Au2CdSiTe4 in I-42m, No. 121; DFT-PBEsol; D_calc: 7.183 g cm⁻³; mean nearest-neighbour (NN) spacing: 2.632 Å; unit-cell parameter a: 6.284 Å; c lattice constant: 12.23 Å; average Au-site bond length (4 nearest neighbors): 2.695 Å
In4Te2SeS in R3m, No. 160, +2.25% (0001) biaxial strain, out-of-plane dimension fixed; r2SCAN+D4; elastic strain energy: 7.953 meV/atom; average in-plane stress (tensile positive): 1.690 GPa